First-principles data

tetragonal Pb<sub>3</sub>In<sub>2</sub>O<sub>6</sub> (I4/mmm) | AM05 | electron effective mass 0.46 m0
Pb2MgSbAs (Cmc21) | DFT (r2SCAN) | enthalpy of formation -0.2 eV atom⁻¹